Computed values

## Ho3AlC (#221)
r²SCAN results
imaginary part of the interband dielectric function at 0.5 eV: 28
imaginary part of the interband dielectric function at 0.75 eV: 21
imaginary part of the interband dielectric function at 1 eV: 17
imaginary part of the interband dielectric function at 1.25 eV: 16
imaginary part of the interband dielectric function at 1.5 eV: 14
imaginary part of the interband dielectric function at 2 eV: 16